Zn vacancy near the interface of amorphous Al2O3 on ZnO(11-20), 2.3 Å into the ZnO from interface 1 | TASK (remark: one site in one model; one charge is only metastable; the same calculation in HSE06 missed its lab check) | transition level above valence band of ZnO (0/-1) -0.02 eV